Computed values

With RPBE, we obtain for S diffusion along the coincidence interface of Cu(111) with N-terminated wurtzite AlN(000-1) (near-coincidence 13:9 cell, rotated through 13.9°, AlN layer under -2.2% and -2.2% in-plane strain) (remark: the same calculation in r2SCAN missed its lab check; an idealized interface; the cell's two interfaces act on each other across the thin layer) a Q = E_f + E_m along [-101] (E_f = 0 if no defect must form) of 0.63 eV, a Q = E_f + E_m along [1-21] (E_f = 0 if no defect must form) of 0.63 eV, an activation energy in the easiest direction minus the bulk value of -0.66 eV and a Q_gb − Q_v + E_seg (minimum over directions, E_seg < 0 for segregation) of -1.38 eV. Calculations on P diffusion along the Σ3 (112)[1-10] symmetric tilt grain boundary in fcc Ir with DFT (PBEsol) (remark: the same calculation in r2SCAN missed its lab check) yield a Q = E_f + E_m along [1-10] (E_f = 0 if no defect must form) of 1.22 eV, a Q = E_f + E_m along [11-1] (E_f = 0 if no defect must form) of 2.89 eV, an activation energy in the easiest direction minus the bulk value of -1.37 eV and a Q_gb − Q_v + E_seg (minimum over directions, E_seg < 0 for segregation) of -2.60 eV. With DFT (r2SCAN), we obtain for B diffusion along the coincidence interface of W(001) with TiN(001) (near-coincidence 8:9 cell, rotated through 45°, TiN layer under -0.2% and -0.2% in-plane strain) (remark: this method missed its lab check; an idealized interface) a Q = E_f + E_m along [010] (E_f = 0 if no defect must form) of 3.23 eV, a Q = E_f + E_m along [-100] (E_f = 0 if no defect must form) of 3.23 eV, an activation energy in the easiest direction minus the bulk value of 1.53 eV and a Q_gb − Q_v + E_seg (minimum over directions, E_seg < 0 for segregation) of -2.66 eV. With DFT (PBEsol), we obtain for In diffusing along the Rh(111)/TiN(111) CSL interface (Ti termination) (near-coincidence 16:13 cell, rotated through 13.9°, TiN layer under -0.4% and -0.4% in-plane strain) (remark: the same calculation in r2SCAN missed its lab check; an idealized interface; metastable, as the host can rebuild around the defect) a Q = E_f + E_m along [-101] (E_f = 0 if no defect must form) of 3.38 eV, a Q = E_f + E_m along [1-21] (E_f = 0 if no defect must form) of 3.38 eV, an activation energy in the easiest direction minus the bulk value of -0.39 eV and a Q_gb − Q_v + E_seg (minimum over directions, E_seg < 0 for segregation) of -0.65 eV. With DFT (PBEsol), we obtain for Co diffusing along the Cu(111)/TiN(111) CSL interface (N termination) (near-coincidence 4:3 cell, rotated through 30°, TiN layer under -2.4% and -2.4% in-plane strain) (remark: the same calculation in r2SCAN missed its lab check; an idealized interface) a Q = E_f + E_m along [-101] (E_f = 0 if no defect must form) of 1.52 eV, a Q = E_f + E_m along [1-21] (E_f = 0 if no defect must form) of 1.52 eV, an activation energy in the easiest direction minus the bulk value of -0.84 eV and a Q_gb − Q_v + E_seg (minimum over directions, E_seg < 0 for segregation) of -1.17 eV. Calculations on Cl diffusion along the Σ5 (001) twist grain boundary in fcc Rh with RPBE (remark: the same calculation in r2SCAN missed its lab check) yield a Q = E_f + E_m along [310] (E_f = 0 if no defect must form) of 1.63 eV and a Q = E_f + E_m along [-130] (E_f = 0 if no defect must form) of 1.65 eV. Calculations on Hf diffusion along the (10-12)[1-210] symmetric tilt grain boundary in hcp Ru with RPBE (remark: the same calculation in r2SCAN missed its lab check) yield a Q = E_f + E_m along [1-210] (E_f = 0 if no defect must form) of 3.44 eV, a Q = E_f + E_m along [10-1-1] (E_f = 0 if no defect must form) of 4.40 eV, an activation energy in the easiest direction minus the bulk value of -1.07 eV and a Q_gb − Q_v + E_seg (minimum over directions, E_seg < 0 for segregation) of -1.91 eV. With DFT (PBEsol), we obtain for C diffusion along the coincidence interface of Mo(110) with Ti-terminated TiN(111) (matched at 14:13 surface cells, rotated by 0.8°, TiN strained by 0.2% and -2.7%) (remark: the same calculation in r2SCAN missed its lab check; an idealized interface) a Q = E_f + E_m along [-111] (E_f = 0 if no defect must form) of 2.39 eV, a Q = E_f + E_m along [1-12] (E_f = 0 if no defect must form) of 2.39 eV, an activation energy in the easiest direction minus the bulk value of 1.05 eV and a Q_gb − Q_v + E_seg (minimum over directions, E_seg < 0 for segregation) of -1.14 eV. With RPBE, we obtain for C diffusion along the Σ11 (113)[1-10] symmetric tilt grain boundary in fcc Au (remark: the same calculation in r2SCAN missed its lab check) a Q = E_f + E_m along [1-10] (E_f = 0 if no defect must form) of 0.50 eV, a Q = E_f + E_m along [33-2] (E_f = 0 if no defect must form) of 0.69 eV, an activation energy in the easiest direction minus the bulk value of 0.01 eV and a Q_gb − Q_v + E_seg (minimum over directions, E_seg < 0 for segregation) of -0.42 eV. Calculations on Pb transport along the coincidence interface of Rh(111) with α-Al2O3(0001), Al-terminated (near-coincidence 3:1 cell, rotated through 30°, Al2O3 layer under -2.2% and -2.2% in-plane strain) with RPBE (remark: the same calculation in r2SCAN missed its lab check; an idealized interface; the cell's two interfaces act on each other across the thin layer) yield a Q = E_f + E_m along [-101] (E_f = 0 if no defect must form) of 2.12 eV, a Q = E_f + E_m along [1-21] (E_f = 0 if no defect must form) of 2.12 eV, an activation energy in the easiest direction minus the bulk value of -0.88 eV and a Q_gb − Q_v + E_seg (minimum over directions, E_seg < 0 for segregation) of -2.11 eV. Calculations on Th transport along the coincidence interface of Ir(111) with α-Al2O3(0001), Al-terminated (near-coincidence 3:1 cell, rotated through 30°, Al2O3 layer under -1.1% and -1.1% in-plane strain) with RPBE (remark: the same calculation in r2SCAN missed its lab check; an idealized interface; the cell's two interfaces act on each other across the thin layer) yield a Q = E_f + E_m along [-101] (E_f = 0 if no defect must form) of 2.72 eV, a Q = E_f + E_m along [1-21] (E_f = 0 if no defect must form) of 2.72 eV, an activation energy in the easiest direction minus the bulk value of -0.14 eV and a Q_gb − Q_v + E_seg (minimum over directions, E_seg < 0 for segregation) of -3.20 eV. Calculations on Cl diffusion along the coincidence interface of Ir(111) with bcc Ta(110) (6:5 interface supercell, azimuthal rotation 19.5°, misfit strain of 0.8% and -1.3% taken up by Ta) with DFT (PBEsol) (remark: the same calculation in r2SCAN missed its lab check; an idealized interface; metastable, as the host can rebuild around the defect) yield a Q = E_f + E_m along [-101] (E_f = 0 if no defect must form) of 2.84 eV, a Q = E_f + E_m along [1-21] (E_f = 0 if no defect must form) of 3.17 eV, an activation energy in the easiest direction minus the bulk value of -0.62 eV and a Q_gb − Q_v + E_seg (minimum over directions, E_seg < 0 for segregation) of -2.25 eV. With DFT (r2SCAN), we obtain for H diffusion along the Σ5 (310)[001] symmetric tilt grain boundary in bcc W (remark: this method missed its lab check) a Q = E_f + E_m along [001] (E_f = 0 if no defect must form) of 0.36 eV, a Q = E_f + E_m along [1-30] (E_f = 0 if no defect must form) of 0.65 eV, an activation energy in the easiest direction minus the bulk value of 0.15 eV and a Q_gb − Q_v + E_seg (minimum over directions, E_seg < 0 for segregation) of -0.89 eV. Calculations on Zr diffusion along the bcc Mo Σ3[1-10](112) STGB with RPBE (remark: the same calculation in r2SCAN missed its lab check) yield a Q = E_f + E_m along [1-10] (E_f = 0 if no defect must form) of 3.60 eV, a Q = E_f + E_m along [11-1] (E_f = 0 if no defect must form) of 3.65 eV, an activation energy in the easiest direction minus the bulk value of -0.29 eV and a Q_gb − Q_v + E_seg (minimum over directions, E_seg < 0 for segregation) of -0.33 eV. With DFT (r2SCAN), we obtain for interphase-boundary diffusion of F along coincidence-matched Rh(111)/β-Si3N4(0001) (near-coincidence 25:3 cell, rotated through 30°, Si3N4 layer under 2% and 2% in-plane strain) (remark: this method missed its lab check; an idealized interface; metastable, as the host can rebuild around the defect) a Q = E_f + E_m along [-101] (E_f = 0 if no defect must form) of 2.18 eV, a Q = E_f + E_m along [1-21] (E_f = 0 if no defect must form) of 2.18 eV, an activation energy in the easiest direction minus the bulk value of -0.28 eV and a Q_gb − Q_v + E_seg (minimum over directions, E_seg < 0 for segregation) of -3.55 eV. Calculations on O diffusion along the coincidence interface of Rh(111) with N-terminated WC-type TaN(0001) (matched at 16:13 surface cells, rotated by 13.9°, TaN strained by 1.5% and 1.5%) with DFT (PBEsol) (remark: the same calculation in r2SCAN missed its lab check; an idealized interface) yield a Q = E_f + E_m along [-101] (E_f = 0 if no defect must form) of 2.45 eV, a Q = E_f + E_m along [1-21] (E_f = 0 if no defect must form) of 2.45 eV, an activation energy in the easiest direction minus the bulk value of 0.97 eV and a Q_gb − Q_v + E_seg (minimum over directions, E_seg < 0 for segregation) of -0.49 eV. With RPBE, we obtain for O diffusion along the Σ19 (331)[1-10] symmetric tilt grain boundary in fcc Cu (remark: the same calculation in r2SCAN missed its lab check) a Q = E_f + E_m along [1-10] (E_f = 0 if no defect must form) of 0.14 eV, a Q = E_f + E_m along [11-6] (E_f = 0 if no defect must form) of 1.01 eV, an activation energy in the easiest direction minus the bulk value of -0.33 eV and a Q_gb − Q_v + E_seg (minimum over directions, E_seg < 0 for segregation) of -1.22 eV. With DFT (PBEsol), we obtain for interfacial diffusion of C at the Ru(0001)/TiN(111) coincidence interface with N-terminated TiN (near-coincidence 16:13 cell, rotated through 13.9°, TiN layer under 0.3% and 0.3% in-plane strain) (remark: the same calculation in r2SCAN missed its lab check; an idealized interface) a Q = E_f + E_m along [2-1-10] (E_f = 0 if no defect must form) of 1.39 eV, a Q = E_f + E_m along [01-10] (E_f = 0 if no defect must form) of 1.39 eV, an activation energy in the easiest direction minus the bulk value of -0.19 eV and a Q_gb − Q_v + E_seg (minimum over directions, E_seg < 0 for segregation) of -0.60 eV. Calculations on interphase-boundary diffusion of Zr along the coincidence-matched Cu(111)/Ti(0001) interface (4:3 interface supercell, azimuthal rotation 30°, misfit strain of -0.6% and -0.6% taken up by Ti) with DFT (PBEsol) (remark: the same calculation in r2SCAN missed its lab check; an idealized interface; may depend on the cell's width) yield a Q = E_f + E_m along [-101] (E_f = 0 if no defect must form) of 1.21 eV, a Q = E_f + E_m along [1-21] (E_f = 0 if no defect must form) of 1.21 eV, an activation energy in the easiest direction minus the bulk value of -0.46 eV and a Q_gb − Q_v + E_seg (minimum over directions, E_seg < 0 for segregation) of -0.61 eV.